Computed values

Compound	Symmetry	Case	Theory	Remark	Smallest-magnitude principal value of the ¹⁷O hyperfine tensor [MHz]	¹⁷O principal hyperfine coupling constant (middle by magnitude) [MHz]	Largest-magnitude principal value of the ¹⁷O hyperfine tensor [MHz]	Core contribution to the ¹⁷O Fermi contact term [MHz]
monoclinic HfO2	#14	(Sn_Hf–W_Hf) defect complex, charge -1, spin 1/2, about C1 symmetry, nucleus: O with 2 Hf at 2.01 to 2.10 Å and 1 Sn at 2.06 Å, 4.61 Å from the atom with the most spin	DFT-HSE06	this charge is never the stable one; may be spin-contaminated	44.3	45.0	69.6	-5.81
ordered Hf0.5Zr0.5O2	#7	(Sc_Hf–V_O) defect complex, polar orthorhombic phase, Hf and Zr in alternate (001) planes, charge +2, spin 1/2, on the O site with 2 Hf and 1 Zr at a mean 2.11 Å, about C1 symmetry, nucleus: O with 1 Hf at 2.09 Å and 2 Zr at 2.10 to 2.16 Å, 2.6 Å from the atom with the most spin	DFT-HSE06	-	-0.52	-0.75	-19.2	4.92
monoclinic ZrO2	#14	(Mg_Zr–H_i) defect complex, charge 0, spin 1/2, about C1 symmetry, nucleus: O with 3 Zr at 2.08 to 2.17 Å and 1 O at 2.35 Å, 2.35 Å from the atom with the most spin	DFT-HSE06	this charge is never the stable one	-3.18	-3.98	-114	31.4
theta-Al2O3	-	(Hf_Al–Mg_Al) defect complex, charge +1, spin 1/2, on the Al site with 6 O at a mean 1.93 Å and the Al site with 6 O at a mean 1.93 Å, about C1 symmetry, nucleus: O with 2 Al at 1.83 to 1.96 Å and 1 Mg at 2.08 Å, with the most spin	DFT-HSE06	HSE06, which gave the structure, may spread the hole too far	69.5	70.0	-288	100